Crystal, Symmetry, Case, Functional, Remark, Total spin magnetic moment of the cell [μ_B], Maximum atom-resolved spin moment [μ_B]
trirutile Ta2VO6, -, "Nb_V, substituted fraction x = 1/4", PBEsol, not the ground state, 7.921, 1.922
AgAlS2, P3m1, "Fe substituting for Ag, 1 in 9", MS1, -, 3, 2.733